Computed values

- ZrPt4Hg2Au2 in Imm2: WC (remark: doubtful: it includes the strain energy of another functional's geometry) energy of mixing from ZrPt4Au4 and ZrPt4Hg4 in the I4/mmm structure -11.35 meV/atom
- ZrPt4Hg3Au in Fmm2: DFT-r2SCAN (remark: doubtful: the cell and its end members may not have kept one structure) energy of mixing from ZrPt4Au4 and ZrPt4Hg4 in the I4/mmm structure -1.841 meV/atom